A Cl atom (bonded to Ta of the surface; one of 3 alike) of reacted PCl3 (split into P (on N and Ta) and 3 × Cl (on Ta)) on bare cubic TaN(100), distorted (coverage 0.65 per nm²) was studied in r2SCAN ΔSCF on r2SCAN+rVV10 geometries (remark: its lab check passed, but had no case like this; the thin slab distorts; the surface is metastable, as it has a lower form; the slab is probably too thin, so it may be 0.4 eV off; other products may be lower), where its Cl 2p3/2 core-level binding energy (CLBE, Fermi-level reference, aligned to one measured peak) equals 198.18 eV.
Within LAK ΔSCF on r2SCAN geometries, an O atom (neighbours Ga at 1.93 Å (which has 3 O), In at 2.06 Å (5 O), In at 2.08 Å (4 O); 2.99 Å from the defect) at an O vacancy (charge 0; the missing O was bonded to 1 In, 1 Ga and 1 Zn; nearest metals Ga at 1.7 Å, Zn at 1.8 Å, Zn at 2.6 Å, In at 2.9 Å and Ga at 3.7 Å) in In-Ga-Zn oxide (amorphous, 2:1:2 metal atomic ratio) (remark: not checked against measurements; a learned potential made the glass) is found to have an E_B(O 1s) − ⟨E_B(O 1s, defect-free film)⟩ of -0.05 eV.
Within r2SCAN ΔSCF on r2SCAN+rVV10 geometries, a Cl atom (bonded to Mo, and to Si of the surface; one of 2 alike) of intact adsorbed MoCl5 on clean CoSi2(111) surface with Si–Co–Si trilayer termination (coverage 0.91 per nm²) (remark: not checked against measurements; at best metastable, as a reacted form is lower) is found to have a ΔBE(Cl 2p3/2) vs. Cl bonded to H in HCl(g) (adsorbate-free surface work function Φ added) of -3.17 eV, a Cl 2p3/2 BE shift, initial-state part (adsorbate-free surface WF added, reference: Cl bonded to H in gas-phase HCl) of 0.96 eV and an electronic relaxation part of the work-function-corrected chlorine 2p3/2 XPS shift vs. Cl attached to H in HCl vapour (Φ of the adsorbate-free surface added) of -4.13 eV.
Within r2SCAN+rVV10, the etch step (*Ge)2Ge(OH)2 + HF(g) → (*Ge)GeF(OH)2 + *GeH (HF breaking the Ge-Ge back bond; once the site has reacted with 1 H2O) on H/Ge(100)-(2×1) with H-Ge-Ge-H dimers (1.28 nm² cell) is found to have a dipole change Δμ per cell along the outward surface normal (TS minus starting surface) of 0.06 e Å, a TS Hirshfeld charge (reacting F atom) of -0.19 e, a TS Hirshfeld charge (reacting H atom) of 0.02 e and a change in outward dipole moment per cell from the initial surface to the adsorbed products of -0.06 e Å.
Ru diffusion via vacancies in HfC (Fm-3m) (on C's site, paired with a vacancy of C, rich limits set by the pure elements or spontaneous vacancies, ignoring other compounds) was studied in PBEsol on r2SCAN geometries (remark: the same calculation in r2SCAN missed its lab check; diffusion in real samples may be far faster), where its Hf-rich activation energy for diffusion via equilibrium vacancies equals 2.01 eV and its C-rich activation energy for diffusion via equilibrium vacancies equals 3.22 eV.
Within r2SCAN with a full core hole, the mean spectrum of 8 random O atoms in a-Ga-Zn-O (cation ratio Ga:Zn = 1:2) (defect-free, quenched sample 5, 1 eV broadening, energy scale calibrated to ZnO's measured peak) (remark: not checked against measurements; a learned potential made the glass) is found to have an O K-edge peak absorption cross section (single peak) of 1.15 Mb.
a Pd adatom on W(100) was studied in RPBE (remark: the same calculation in r2SCAN+rVV10 missed its lab check on metal adatoms), where its adatom adsorption energy, E_ads = E(slab+atom) − E(slab) − E(atom) equals -4.159 eV.
Within DFT-PBEsol, o-Hf0.5Zr0.5O2 (Pca2_1) anion-codoped with N (1.56% of the anion sites) and F (1.56% of the anion sites) (stress-free, one quasi-random Hf16Zr16O62NF cell, uniform polarization reversal with the polar and spacer layers swapping roles) (remark: not checked against measurements; another path to the same state is lower) is found to have an activation barrier for ferroelectric switching of 106.3 meV per formula unit.
A Ga atom (neighbours O at 1.82, 1.82, 1.83 and 1.93 Å; nearest metal Zn at 3.04 Å; 2.48 Å from the defect) at interstitial H (charge +1; as a hydroxyl; nearest metals Ga at 2.5 Å, Zn at 2.6 Å, Zn at 2.9 Å, Zn at 2.9 Å and Zn at 3.0 Å) in a-Ga-Zn-O (cation ratio Ga:Zn = 1:5) was studied in DFT-r2SCAN (remark: such values missed their lab check; a learned potential made the glass), where its ⁷¹Ga NMR quadrupolar coupling parameter C_Q equals 18.5 MHz and its EFG asymmetry parameter η equals 0.74.
Within r2SCAN+rVV10, the reaction As(CH3)3(g) → As(CH3)2* + CH3* (dissociative adsorption; As(CH3)2 goes to the As atom and CH3 to the Al atom) at two bonded surface atoms (bare Al and bare As) on clean AlAs(110) (1.36 nm² cell) (remark: its k-points omit Γ, so the gap may be too wide) is found to have a highest occupied orbital energy E_HOMO of the unreacted slab (vacuum level at zero) of -5.82 eV and a slab LUMO energy relative to vacuum before the reaction step of -3.97 eV.
An F atom (bonded to Ti of the surface) of reacted SiF4 (split into F3Si (on O and Ti) and F (on Ti)) on bare anatase TiO2(101) (coverage 0.86 per nm²) was studied in PBEsol ΔSCF on r2SCAN+rVV10 geometries (remark: not checked against measurements; other products may be lower), where its ΔBE(F 1s) vs. F bonded to Si in SiF4(g) equals -5.18 eV.
Within r2SCAN with half a core hole, an O atom (of a hydroxyl; neighbours Ga at 1.91 Å (which has 4 O), Ga at 1.97 Å (5 O); H at 0.999 Å; 1.0 Å from the defect) at interstitial H (charge +1; as a hydroxyl; nearest metals Ga at 2.3 Å, Ga at 2.4 Å, Ga at 2.5 Å, In at 3.1 Å and In at 3.2 Å) in a-In-Ga-O (cation ratio In:Ga = 1:5) (remark: such values missed their lab check; a learned potential made the glass) is found to have an E_onset(with defect) − E_onset(without defect) for the same atom's O K-edge absorption of 2.02 eV and an E_centroid(with defect) − E_centroid(without defect) for the same atom's O K-edge absorption of 1.60 eV.